{"formula": "Al4In2N5As", "sg": "#156", "case": "Cd_In (site 1 of 2), 1 in every 6 substituted", "xc": "r2SCAN", "lattice constant a [Å]": 3.341, "lattice constant c [Å]": 17.12, "mean distance from the doped site to its 4 nearest neighbours [Å]": 2.205, "change in volume per atom [%]": -0.257}
{"formula": "Mo2Nb6Ta", "sg": "#12", "case": "(001) slab, film 9.2 angstroms in thickness", "xc": "HSE06", "remark": "doubtful: it includes the strain energy of another functional's geometry", "surface energy [J/m²]": 2.5}
{"formula": "NaCsPo", "sg": "#129", "xc": "LDA", "lowest optical phonon at the zone centre (negative if imaginary) [cm⁻¹]": 39.79}
{"formula": "WHfC", "sg": "#157", "case": "W_Hf^×, 27-atom supercell, referenced to the pure elements", "xc": "PBEsol", "formation energy [eV]": 0.7}
{"formula": "Sn2VS2Se4", "sg": "#8", "case": "two-dimensional crystal, layer number N = 1", "xc": "HSE06+D3(BJ)", "remark": "doubtful", "ionization potential [eV]": 6.1}
{"formula": "Cu4Ag5", "sg": "#42", "xc": "r2SCAN", "lattice constant a [Å]": 3.917, "lattice constant b [Å]": 11.85, "lattice constant c [Å]": 11.45, "density [g/cm³]": 9.921, "mean distance to the nearest neighbour [Å]": 2.623, "shortest distance between two atoms [Å]": 2.571}
{"formula": "Ga3In3SeTe5", "sg": "#8", "xc": "HSE06+D3", "theoretical band gap [eV]": 1.5}
{"formula": "ScYSb2", "sg": "#166", "xc": "HSE06", "density of states within about 0.4 eV of the Fermi level [states/eV per atom]": 0.114}
{"formula": "NiCoFe", "sg": "#62", "case": "(001) slab, film 14.9 angstroms in thickness", "xc": "r2SCAN", "density of states within about 0.2 eV of the Fermi level [states/eV per atom]": 0.660}
{"formula": "ScLiI4", "sg": "#12", "case": "two-dimensional crystal, thickness of 4 layers", "xc": "rVV10", "remark": "doubtful", "hole mass (harmonic mean over directions) [m_e]": 0.688}
{"formula": "GaAgOS", "sg": "#14", "case": "(001) slab, film 5.8 angstroms in thickness", "xc": "r2SCAN", "electron affinity [eV]": 4.0}
{"formula": "B2 ZnYb", "case": "Au_Zn, 1 in every 16 substituted", "xc": "HSE12s", "remark": "doubtful", "density of states within about 0.4 eV of the Fermi level [states/eV per atom]": 0.493}
{"formula": "Sn4Ge3Si3", "sg": "Cm", "case": "neutral Sn vacancy (next to 4 Ge), 30-atom cell", "xc": "PBEsol", "density of states within about 0.4 eV of the Fermi level [states/eV per atom]": 0.241}
{"formula": "NbTaZr2Te8", "sg": "#164", "case": "Bi_Te (site 1 of 4), 1 in every 24 substituted", "xc": "HSE06+D3(BJ)", "density of states within about 0.4 eV of the Fermi level [states/eV per atom]": 0.397}
{"formula": "ScLuC3N6", "sg": "#146", "xc": "PET-OMAD-S (machine-learned potential)", "transverse speed of sound in a polycrystal [km/s]": 2.986, "elastic Debye temperature [K]": 412.4}
{"formula": "SnNiZr4", "sg": "#124", "case": "Sb_Sn, 1 in every 4 substituted", "xc": "r2SCAN", "density of states within about 0.4 eV of the Fermi level [states/eV per atom]": 1.052}